Computed values

compound; case; theory; remark; formation energy (against CH4(g), H2O(g) and H2(g)) [eV]; change in adsorption energy from the clean surface (positive if weaker) [eV]
CH3CHOH on the (110) surface of molybdenum precovered with 8.9 chlorine atoms per nm²; 1.12 nm² cell; optB88-vdW//rev-vdW-DF2; "the same calculation in rev-vdW-DF2 missed its lab check on clean surfaces; the layer rearranges into a higher form than its reference, and a lower one may exist; an adsorbed state may be short-lived"; 2.85; 1.88